Calculated properties

Compound	System	Method	Remark	ΔG<sub>PC</sub> relative to isolated reactants (T = 25 °C) [kJ/mol]
the aqueous cleavage of the Si-N bond of SiF3-NHSi(CH3)3 (a cluster model of SiCN) by acid hydrolysis with H3O⁺	3 further explicit waters, etchant at 1 mol/L, associative path	r2SCAN-D4/SMD//B3LYP-D4	this method missed its lab check; probably too high, as the hydronium must stay beside the bond	-46.7
aqueous cleavage of the Si-N bond of SiCl(OH)2-NHSiH3 (a cluster model of nitride with leftover Cl) by two HF	3 further explicit waters, etchant at 1 mol/L, its parts already together, associative path	r2SCAN-D4/SMD//B3LYP-D4	this method missed its lab check	-71.7